Calculated properties

crystal; space group; system; method; remark; result
Ni2Al3; Immm, #71; +2% biaxial strain in the (100) plane, other dimensions held; r²SCAN; without LO-TO splitting; top zone-centre optical mode 344 cm⁻¹
Ta2BaK2O7; I4/mmm, #139; -; r2SCAN+D3(BJ); -; "minimum optical phonon frequency ω_min at the Γ point (imaginary modes negative) 70.47 cm⁻¹; average high-frequency dielectric constant 3.952; directionally averaged long-wavelength refractive index 1.988; birefringence Δn (ne − no) -0.131"
InNaK2I4; P2/m, #10; -; AM05; doubtful: it includes the strain energy of another functional's geometry; heat of formation -1.20 eV per atom
Pt3Se4Te2; P3m1, #156; at 0.5 GPa; r2SCAN+D3(BJ); without LO-TO splitting; top zone-centre optical mode 218 cm⁻¹
Al5NAs4; Imm2, #44; -; r²SCAN; -; atomic volume 19.8 Å3/atom
Al3RhTa2; P6_3/mmc, #194; -; SevenNet-l3i5 (machine-learned potential); -; "C44 54.08 GPa; polycrystalline Poisson's ratio ν (Hill average) 0.339; speed of sound (longitudinal, polycrystalline) 5.006 km/s; transverse elastic wave velocity in the polycrystal 2.472 km/s; θD from elastic constants 330.9 K"
Sn2HgMgAs2P2; C2, #5; -; HSE06; -; atomic volume 26.5 Å3/atom
HfVTa4Nb4; P-1; -; PBEsol; -; atomic volume 17.5 Å3/atom